{"compound": "ordered Hf₀.₅Zr₀.₅SnSe₄", "space_group": "P3m1, #156", "system": "Sb_Sn defect (site 1 of 2), site fraction 1/6", "method": "HSE06+D3(BJ)", "ΔE_sub [eV]": 1.0}
{"compound": "C1 Ge3 Si4", "space_group": "C2, #5", "method": "r²SCAN", "lattice parameter a [angstrom]": 11.69, "unit cell dimension b [angstrom]": 5.252, "c-axis lattice parameter [angstrom]": 10.41}
{"compound": "Hf2 Pd1 Si2", "space_group": "C2/m, #12", "system": "(100) face, 13.4-Å-thick slab", "method": "PBEsol", "γ_surf [J/m2]": 2.3}
{"compound": "H2 Na1 O4 S2", "space_group": "C2, #5", "system": "P_S defect (3-fold site), site fraction 1/8", "method": "HSE06", "theoretical widest gap in the density of states around EF [eV]": 3.152, "theoretical E_LUMO − E_HOMO [eV]": 1.833, "net spin magnetisation per cell [Bohr magnetons]": 1, "largest atomic spin magnetic moment [Bohr magnetons]": 0.289}
{"compound": "LaY2Ag6Al6", "space_group": "Fmmm", "method": "r²SCAN+D3(BJ)-ATM", "remark": "doubtful: it includes the strain energy of another functional's geometry", "E_form [eV/atom]": -0.3}
{"compound": "Ag1 In8", "space_group": "I4/mmm, #139", "system": "(100) face, 19.6-Å-thick slab", "method": "HSE06", "remark": "doubtful: it includes the strain energy of another functional's geometry", "γ_surf [J/m2]": 0.4}
{"compound": "Ag2 Au1", "space_group": "Fddd, #70", "system": "Pd_Au defect, site fraction 1/8", "method": "r²SCAN+SOC", "remark": "doubtful: it includes the strain energy of another functional's geometry", "ΔE_sub [eV]": -0.1}
{"compound": "Ca1 Cu2 Ge2 Y1", "space_group": "P3̄m1, #164", "system": "Cu_Ge[0] defect, cell size N_atoms = 24", "method": "r²SCAN", "avg. 1NN radial relaxation around the defect (+ outward, − inward) [angstrom]": 0.034, "max. displacement of host atoms [angstrom]": 0.060}
{"compound": "ordered Sc₀.₁₂₅In₀.₈₇₅N", "space_group": "C2/m, #12", "system": "v_N[0] defect (site 1 of 4), 32-atom simulation cell, with respect to the elemental phases", "method": "PBEsol", "formation energy [eV]": 1.9}
{"compound": "ordered Mg₀.₅Zn₀.₅TiO₃", "space_group": "R3, #146", "method": "rigid-ion Morse (force field)", "Hill shear modulus [GPa]": 75.78, "isotropic Young's modulus in the Voigt–Reuss–Hill (VRH) scheme [GPa]": 197.1, "E_mix (ref. ZnTiO₃ and MgTiO₃, both R3̄) [meV atom⁻¹]": 0.081, "νH": 0.301, "polycrystalline P-wave velocity [km/s]": 7.716, "polycrystalline shear wave velocity [km/s]": 4.119}
{"compound": "Ni1 Pt2 Zn1", "space_group": "I4/mmm, #139", "method": "r²SCAN", "mean atomic volume [Å3/atom]": 14}
{"compound": "Al1 Pt1 Sr2", "space_group": "R3m, #160", "system": "(112̄0) face, 8.7-Å-thick slab", "method": "optB88-vdW", "remark": "doubtful: it includes the strain energy of another functional's geometry", "γ_surf [J/m2]": 0.7}
{"compound": "ThSi2-type YSi2", "space_group": "I41/amd", "method": "MS0", "average DOS within approximately ±0.4 eV of the Fermi level [states/eV per atom]": 0.430}
{"compound": "Na1 O4 Pt3", "space_group": "Pm3̄n, #223", "system": "Mn_Pt defect, site fraction 1/12", "method": "r²SCAN", "average DOS within approximately ±0.4 eV of the Fermi level [states/eV per atom]": 0.162, "spin polarization near the Fermi level [%]": 25.25, "net spin magnetisation per cell [Bohr magnetons]": 3.557, "largest atomic spin magnetic moment [Bohr magnetons]": 3.279}
{"compound": "Mg3RhAl3Si2", "space_group": "P-62m", "method": "HISS", "remark": "doubtful", "average DOS within approximately ±0.2 eV of the Fermi level [states/eV per atom]": 0.324}
{"compound": "Fe4Pt3Ni7", "space_group": "P4/mmm", "system": "Mn substituting for Ni (site 1 of 4), 14.3% Mn", "method": "PBEsol", "lattice parameter a [angstrom]": 2.594, "c-axis lattice parameter [angstrom]": 24.61, "average distance from the dopant site to its 12 nearest neighbors [angstrom]": 2.603, "relative change in volume per atom [%]": 0.314}
{"compound": "ordered Mg₀.₅Cd₀.₅S₀.₂₅Te₀.₇₅", "space_group": "C2, #5", "system": "Bi_Te defect (site 2 of 2), site fraction 1/12", "method": "HSE06", "lattice parameter a [angstrom]": 14.06, "unit cell dimension b [angstrom]": 6.381, "c-axis lattice parameter [angstrom]": 6.373, "average distance from the dopant site to its 4 nearest neighbors [angstrom]": 2.886, "relative change in volume per atom [%]": 0.622}
{"compound": "Ag4 Pt4 Sc1 Y3", "space_group": "Cm, #8", "method": "PET-MAD-S 1.6 (machine-learned potential)", "E_form [eV/atom]": -0.9}
{"compound": "Pt1 S3 Se1 Ti1", "space_group": "Cm, #8", "system": "v_S[0] defect (site 2 of 3), cell size N_atoms = 36", "method": "HSE06+D3(BJ)", "theoretical widest gap in the density of states around EF [eV]": 1.141, "theoretical E_LUMO − E_HOMO [eV]": 1.141}
{"compound": "P1 Sb1 Sn1 Zn1", "space_group": "I2₁2₁2₁, #24", "system": "C_P defect, site fraction 1/8", "method": "optPBE-vdW", "theoretical E_LUMO − E_HOMO [eV]": 0.000}
{"compound": "Li2 O1", "space_group": "P4₂/mnm, #136", "system": "(001) face, 9.2-Å-thick slab", "method": "r²SCAN", "γ_surf [J/m2]": 1.3}
{"compound": "YSc2RhAl3Si2", "space_group": "Amm2", "system": "neutral Rh vacancy, 36-atom cell", "method": "r²SCAN", "average DOS within approximately ±0.4 eV of the Fermi level [states/eV per atom]": 0.369}
{"compound": "Gd2SiO5", "space_group": "P21/c", "system": "Sb substituting for Si, 1 in 4", "observed": "undoped Gd2SiO5 (monoclinic, P21/c): band gap = 5.95 eV (single crystal)", "method": "HISS", "remark": "doubtful", "theoretical widest gap in the density of states around EF [eV]": 2.376}
{"compound": "Hf1 S6 Ti1 Zr1", "space_group": "P3m1, #156", "system": "P_S defect (site 1 of 6), site fraction 1/24", "method": "r²SCAN+D3(BJ)", "lattice parameter a [angstrom]": 3.579, "c-axis lattice parameter [angstrom]": 17.21, "average distance from the dopant site to its 3 nearest neighbors [angstrom]": 2.566, "relative change in volume per atom [%]": -1.103}